Task: estimate the DFT-PBEsol result for wurtzite AlN co-doped with Sr (25% of cation sites) and Ti (25% of cation sites) (stress-free, one quasi-random Al24Sr12Ti12N48 cell) (remark: not checked against measurements).
Answer: unit-cell edge length a 3.373 Å and lattice constant c 5.220 Å

Q: What does ωB97X-D3(BJ) give for an intermediate of the gas-phase ligand exchange MoO2Cl2 + BH3 → MoH(O)2Cl + BH2Cl (singlet, with both the old and the new bonds)?
A: The length of the Mo–Cl bond that is cleaved in the reaction is 2.43 Å, the MBO(Mo–Cl) for the bond broken during the reaction is 0.60, the length of the B–H bond that is cleaved in the reaction is 1.29 Å, the MBO(B–H) for the bond broken during the reaction is 0.57, the d(Mo–H) for the bond formed by the reaction is 1.88 Å and the MBO(Mo–H) for the bond formed during the reaction is 0.35.

Task: estimate the DFT (r2SCAN) result for the 36 In atoms in a-InGaZnO (In:Ga:Zn = 3:2:1) (defect-free, quenched sample 2) (remark: not checked against measurements; a learned potential made the glass).
Answer: standard deviation of the initial-state In 1s core-level shift across atoms 0.32 eV, minimum initial-state In 1s binding energy shift relative to the mean -0.80 eV and initial-state EB,max − ⟨EB⟩ for the In 1s level of these atoms 0.52 eV

Q: What does one-shot HSE06 on r²SCAN+rVV10 orbitals and geometries give for a free-standing (111) film of 5 cation layers cut from monoclinic (P21/c) Hf0.5Zr0.5O2 (Hf and Zr in alternate planes, with 6 H2O taken up on each face per 49 Å² cell) (remark: not checked against measurements; some molecules are loosely bound and turn easily; sensitive to the arrangement of H; the k-mesh can miss a band edge)?
A: The electron affinity Eea of the termination with the higher vacuum energy, using the bulk conduction band edge is 1.42 eV and the bulk-based EA of the surface with the lower E_vac is 1.38 eV.